Ge-site-doped SiGe (F-43m) with 3.7×10²⁰ Cd atoms per cm³ (1.56% of that sublattice), periodically doped ordered alloy, neutral impurities, r2SCAN cell parameters from before doping, excluding SOC
functional: TASK on r2SCAN geometries
remark: not checked against measurements
calculated Eg (undoped host): 1.105 eV

α-Ga2O3 (R-3c) with F on 4.17% of the O sites (2.6×10²¹ cm⁻³), periodic array of neutral dopants, at the undoped r2SCAN lattice, no spin-orbit coupling
functional: LAK on r2SCAN geometries
remark: not checked against measurements
calculated Eg (undoped host): 3.833 eV